{"compound": "In3S4", "space_group": "I41/amd", "system": "Cd substituting for In (6-fold site), 1 in 12", "method": "GGA-PBEsol", "substitution energy [eV]": -0.53}
{"compound": "Pd₈Al₇Ga", "space_group": "I4/mmm", "system": "closely spaced dopants", "method": "r2SCAN+D3(BJ)", "density of states within about 0.4 eV of the Fermi level [states/eV per atom]": 0.319, "interaction energy of the pair (negative for attraction) [eV]": -0.006}
{"compound": "Cd₄HgSe₂Te₃", "space_group": "R3m", "method": "HSEsol", "mean electron effective mass [electron masses]": 0.07}
{"compound": "Ta₇Mo", "space_group": "P4/mmm", "system": "hafnium atom occupying a molybdenum lattice site (Hf(Mo)), site fraction 1/4", "method": "BEEF-vdW", "density of states within about 0.4 eV of the Fermi level [states/eV per atom]": 1.237}